Calculated properties

Compound; Case; Functional; Remark; Result
TiN (100), bare; "reaction [C4H7O]* + Mo(cht)(CO)3 → [C4H7O]Mo(cht)(CO)2* + CO (Mo(cht)(CO)3 = tricarbonyl(cycloheptatriene)molybdenum) at a full inhibitor layer of butanal (bound by butanal → C4H7O* + ½ H2; 5.6 per nm²), less one molecule per cell,, in-plane cell area 1.78 nm², pressure of the gas 10 Pa"; transition-state theory on r2SCAN+rVV10; "not checked against measurements; a spectator ligand has slipped on or left its metal; from a constrained structure, not a true saddle; the separated products may be too high; with estimated vibrations"; "log10(net TOF / s⁻¹) at 150 °C, without competing reactions -17.6; log10(net TOF / s⁻¹) at 250 °C, without competing reactions -14.2; log10(net TOF / s⁻¹) at 350 °C, without competing reactions -12.2"
amorphous HfO2 surface with an OH density of 6.7 nm⁻²; "reaction Hf(NEtMe)4 → HfC12H32N4(H)* (in which the surface's O-H bond parts, with what it took from the surface in brackets; Hf(NEtMe)4 = tetrakis(ethylmethylamido)hafnium) at a full inhibitor layer of (dimethylamino)trimethylsilane (bound by SiMe3(NMe2) + H* → SiC3H9* + C2H7N; 2.5 per nm²), less one molecule per cell,, in-plane cell area 1.19 nm², pressure of the gas 10 Pa"; transition-state theory on rev-vdW-DF2//r2SCAN+rVV10; "not checked against measurements; a product has no bond to the surface, and might desorb; crowded by its periodic images; one patch of a glass that a learned potential made; the product can fall back, so it assumes a further step that takes 1 s; with estimated vibrations"; "log10(net TOF / s⁻¹) at 150 °C, without competing reactions -10.6; log10(net TOF / s⁻¹) at 250 °C, without competing reactions -12.5; log10(net TOF / s⁻¹) at 350 °C, without competing reactions -13.7"
bare Cu(111); "reaction PhCOOH → C7H5O2* + H* (by O-H scission; PhCOOH = benzoic acid), 0.88 nm² cell, gas at 10 Pa"; transition-state theory on optB88-vdW//r2SCAN+rVV10; "r2SCAN+rVV10 missed its lab check on sticking probabilities; assumes that the H is carried off"; "log10(net TOF / s⁻¹) at 150 °C, without competing reactions 1.1; log10(net TOF / s⁻¹) at 250 °C, without competing reactions 0.8; log10(net TOF / s⁻¹) at 350 °C, without competing reactions 0.6; log10(net TOF / s⁻¹) at 450 °C, without competing reactions 0.5"
bare W(110) slab; "reaction Mo(cht)(CO)3 → C10H7MoO3* + H* (by C-H scission; Mo(cht)(CO)3 = tricarbonyl(cycloheptatriene)molybdenum) at a full inhibitor layer of bis(dimethylamino)dimethylsilane (bound by SiMe2(NMe2)2 → SiC4H12N* + C2H6N*; 1.3 per nm²), in-plane cell area 1.48 nm², pressure of the gas 10 Pa"; transition-state theory on r2SCAN+rVV10; "not checked against measurements; from a constrained structure, not a true saddle; the inhibitors move aside, over an unknown barrier; the top may be a constrained point on the way into the layer; with estimated vibrations"; "log10(net TOF / s⁻¹) at 150 °C, without competing reactions -12.2; log10(net TOF / s⁻¹) at 250 °C, without competing reactions -10.9; log10(net TOF / s⁻¹) at 350 °C, without competing reactions -9.9"
hydroxylated monoclinic ZrO2 (-111) surface with a bridging OH density of 4.5 nm⁻²; "reaction [C4H10O3P]H* + MoO2Cl2 → [C4H10O3P]MoO2Cl* + HCl at a full inhibitor layer of butylphosphonic acid (bound by BuPO3H2 + OH* → PC4H10O3* + H2O; 4.5 per nm²), in-plane cell area 1.33 nm², pressure of the gas 10 Pa"; transition-state theory on optB88-vdW//r2SCAN+rVV10; "not checked against measurements; a chelated product may be lower; an unconfirmed saddle; the reference layer relaxed to a lower form; the separated products may be too high; with estimated vibrations"; "log10(net TOF / s⁻¹) at 250 °C, without competing reactions -2.5; log10(net TOF / s⁻¹) at 400 °C, without competing reactions -2.0; log10(net TOF / s⁻¹) at 550 °C, without competing reactions -1.6"
bare C54-TiSi2(001); "reaction AcOH → OAc* + H* (by O-H scission, with further changes of bonds; AcOH = acetic acid), 1.57 nm² cell, gas at 10 Pa"; transition-state theory on rev-vdW-DF2//r2SCAN+rVV10; "this method missed its lab check on sticking probabilities; assumes that the H is carried off; includes a rearrangement of the surface; its electronic state is in doubt; other bonds change too; the slab has a lower form"; "log10(net TOF / s⁻¹) at 150 °C, without competing reactions 4.5; log10(net TOF / s⁻¹) at 250 °C, without competing reactions 4.5; log10(net TOF / s⁻¹) at 350 °C, without competing reactions 4.4; log10(net TOF / s⁻¹) at 450 °C, without competing reactions 4.4"
amorphous SiO2 surface with an OH density of 4.1 nm⁻²; "reaction [C4H10O2Si]H* + MoO2Cl2 → [C4H10O2Si]MoO2Cl* + HCl at a full inhibitor layer of butyltrihydroxysilane (bound by Si(nBu)(OH)3 + H* → SiC4H11O2* + H2O; 2.8 per nm²), less one molecule per cell,, in-plane cell area 1.45 nm², pressure of the gas 10 Pa"; transition-state theory on HSE06-D3(BJ)//r2SCAN+rVV10; "not checked against measurements; an unconfirmed saddle; one patch of a glass that a learned potential made; the separated products may be too high; the slab has a lower form; with estimated vibrations"; "log10(net TOF / s⁻¹) at 250 °C, without competing reactions 2.2; log10(net TOF / s⁻¹) at 400 °C, without competing reactions 1.4; log10(net TOF / s⁻¹) at 550 °C, without competing reactions 0.9"
amorphous Al2O3 surface with an OH density of 7.2 nm⁻²; "reaction [C4H9O3P]H* + MoF6 → [C4H9O3P]MoF5* + HF at a full inhibitor layer of butylphosphonic acid (bound by BuPO3H2 + OH* → PC4H10O3* + H2O; 5.4 per nm²), less one molecule per cell,, in-plane cell area 1.11 nm², pressure of the gas 10 Pa"; transition-state theory on r2SCAN+rVV10; "not checked against measurements; from a constrained structure, not a true saddle; one patch of a glass that a learned potential made; the reference layer relaxed to a lower form; the slab has a lower form; with estimated vibrations"; "log10(net TOF / s⁻¹) at 250 °C, without competing reactions 0.8; log10(net TOF / s⁻¹) at 400 °C, without competing reactions 0.2; log10(net TOF / s⁻¹) at 550 °C, without competing reactions -0.1"
amorphous Si3N4 slab with NH2 and NH densities of 4.3 and 4.3 nm⁻² bearing the N-WF5* species left when WF6 reacts with N-H* and gives off HF; reaction WF5* + H2 → WHF4* + HF, in-plane cell area 1.16 nm², pressure of the gas 10 Pa; transition-state theory on optB88-vdW//r2SCAN+rVV10; "not checked against measurements; its edge-sharing tetrahedra may be unusually reactive; one patch of a glass that a learned potential made; the adsorbed product is no minimum; the precursor's own reaction is doubtful; the products lie above the transition state; the slab has a lower form"; "log10(net TOF / s⁻¹) at 150 °C, without competing reactions -14.2; log10(net TOF / s⁻¹) at 250 °C, without competing reactions -10.4; log10(net TOF / s⁻¹) at 350 °C, without competing reactions -7.9; log10(net TOF / s⁻¹) at 450 °C, without competing reactions -6.1"
amorphous Ta2O5 with 4.7 OH per nm²; "reaction O-H* + MoCl5 → O-MoCl4* + HCl at a full inhibitor layer of ethanol (bound by EtOH + OH* → C2H5O* + H2O; 4.7 per nm²), less one molecule per cell,, 1.27 nm² cell, gas at 10 Pa"; transition-state theory on rev-vdW-DF2//r2SCAN+rVV10; "not checked against measurements; a surface atom is drawn up, over an unknown barrier; from a constrained structure, not a true saddle; one patch of a glass that a learned potential made; the slab has a lower form; the top may be a constrained point on the way into the layer; with estimated vibrations"; "log10(net TOF / s⁻¹) at 250 °C, without competing reactions -1.1; log10(net TOF / s⁻¹) at 400 °C, without competing reactions -0.9; log10(net TOF / s⁻¹) at 550 °C, without competing reactions -0.7"
bare Mo(110) slab; "reaction Ru(tmm)(CO)3 → Ru(tmm)(CO)2* + CO* (Ru(tmm)(CO)3 = tricarbonyl(trimethylenemethane)ruthenium) at a full inhibitor layer of aniline (bound by aniline → C6H6N* + ½ H2; 2.6 per nm²), in-plane cell area 1.54 nm², pressure of the gas 10 Pa"; transition-state theory on rev-vdW-DF2//r2SCAN+rVV10; "not checked against measurements; from a constrained structure, not a true saddle; the inhibitors move aside, over an unknown barrier; the product can fall back, so it assumes a further step that takes 1 s; the top may be a constrained point on the way into the layer; with estimated vibrations"; "log10(net TOF / s⁻¹) at 150 °C, without competing reactions -14.2; log10(net TOF / s⁻¹) at 250 °C, without competing reactions -14.4; log10(net TOF / s⁻¹) at 350 °C, without competing reactions -14.6"
Cu2O(100) with a bridging OH density of 5.6 nm⁻², as a model of the native oxide on Cu; "reaction Ru(cymene)(chd) → Ru(cymene)* + chd (with one of the surface's OH pulled off it and onto the Ru in the product's settled form; Ru(cymene)(chd) = (1,3-cyclohexadiene)(p-cymene)ruthenium), in-plane cell area 1.43 nm², pressure of the gas 10 Pa"; transition-state theory on HSE06-D3(BJ)//r2SCAN+rVV10; "r2SCAN+rVV10 missed its lab check on sticking probabilities; a higher saddle may lie on the way; a lower path may exist; crowded by its periodic images; its electronic state is in doubt; the saddle may be that of another motion; with estimated vibrations"; "log10(net TOF / s⁻¹) at 150 °C, without competing reactions -20.1; log10(net TOF / s⁻¹) at 250 °C, without competing reactions -15.4; log10(net TOF / s⁻¹) at 350 °C, without competing reactions -13.4; log10(net TOF / s⁻¹) at 450 °C, without competing reactions -11.9"
bare Ru(0001); "reaction [C5H9O2]* + HfCp(NMe2)3 → NMe2* + [C5H9O2]Hf(C5H5)(NMe2)2* (HfCp(NMe2)3 = (cyclopentadienyl)tris(dimethylamido)hafnium) at a full inhibitor layer of pivalic acid (bound by tBuCOOH → C5H9O2* + ½ H2; 3.8 per nm²), 1.57 nm² cell, gas at 10 Pa"; transition-state theory on rev-vdW-DF2//r2SCAN+rVV10; "not checked against measurements; from a constrained structure, not a true saddle; its electronic state is in doubt; the final products' energy is unknown; with estimated vibrations"; "log10(net TOF / s⁻¹) at 150 °C, without competing reactions -54.6; log10(net TOF / s⁻¹) at 250 °C, without competing reactions -45.5; log10(net TOF / s⁻¹) at 350 °C, without competing reactions -39.3"
amorphous TiO2 surface with an OH density of 4.1 nm⁻²; "reaction C2H3O2* + H2 → AcOH + H* at a full inhibitor layer of acetic acid (bound by AcOH + OH* → C2H3O2* + H2O; 4.1 per nm²), in-plane cell area 1.46 nm², pressure of the gas 10 Pa"; transition-state theory on rev-vdW-DF2//r2SCAN+rVV10; "r2SCAN+rVV10 missed its lab check on layers' densities and losses; a higher saddle may lie on the way; one patch of a glass that a learned potential made; the loss may only thin the layer"; "log10(net TOF / s⁻¹) at 150 °C, without competing reactions -18.8; log10(net TOF / s⁻¹) at 250 °C, without competing reactions -13.7; log10(net TOF / s⁻¹) at 350 °C, without competing reactions -10.4; log10(net TOF / s⁻¹) at 450 °C, without competing reactions -8.1"
Si(110) covered by a monolayer of hydrogen (one atom bound to each uppermost Si); reaction B2H6 → B2H5* + H* (opening one of the surface's Si-Si bonds), in-plane cell area 1.25 nm², pressure of the gas 10 Pa; transition-state theory on optB88-vdW//r2SCAN+rVV10; "r2SCAN+rVV10 missed its lab check on sticking probabilities; with estimated vibrations"; "log10(net TOF / s⁻¹) at 150 °C, without competing reactions -27.2; log10(net TOF / s⁻¹) at 250 °C, without competing reactions -21.7; log10(net TOF / s⁻¹) at 350 °C, without competing reactions -17.9; log10(net TOF / s⁻¹) at 450 °C, without competing reactions -15.2"
Mo native oxide, modeled as a-MoO3 with 4.1 OH/nm²; reaction O-H* + Hf(MeCp)2Me(OMe) → O-Hf(MeCp)2(OMe)* + CH4 (Hf(MeCp)2Me(OMe) = methoxo(methyl)bis(methylcyclopentadienyl)hafnium), in-plane cell area 1.46 nm², pressure of the gas 10 Pa; transition-state theory on rev-vdW-DF2//r2SCAN+rVV10; "this method missed its lab check on sticking probabilities; a lower, reacted state exists; an electron probably moves on adsorption; an upper limit; from a constrained structure, not a true saddle; one patch of a glass that a learned potential made; with estimated vibrations"; "log10(net TOF / s⁻¹) at 150 °C, without competing reactions -2.4; log10(net TOF / s⁻¹) at 250 °C, without competing reactions -2.8; log10(net TOF / s⁻¹) at 350 °C, without competing reactions -3.0; log10(net TOF / s⁻¹) at 450 °C, without competing reactions -3.1"